Calculated properties

α-cesium perrhenate was studied in DFT-r2SCAN, where its ρ_calc equals 4.94 g/cm³, its decomposition energy ΔE_d (compound minus competing phases) equals 10 meV per atom and its E_coh per atom equals 5.31 eV atom⁻¹. Experiment gives CsReO4 (orthorhombic H0_4, Pnma) a density of 4.99 g/cm³. strontium monofluorophosphate (SrPO3F) (P2_1/c) was studied in DFT-r2SCAN, where its ρ_calc equals 3.74 g/cm³, its decomposition energy ΔE_d (compound minus competing phases) equals 27 meV per atom and its E_coh per atom equals 5.51 eV atom⁻¹. yttrium amide (Y(NH2)3) (P6_3/m) was studied in r²SCAN+D3, where its ρ_calc equals 2.02 g/cm³ and its decomposition energy ΔE_d (compound minus competing phases) equals 24 meV per atom. Hf2O (P-3m1) was studied in DFT-r2SCAN, where its ρ_calc equals 13.57 g/cm³, its decomposition energy ΔE_d (compound minus competing phases) equals 78 meV per atom and its density of states at the Fermi energy equals 0.22 per eV per atom.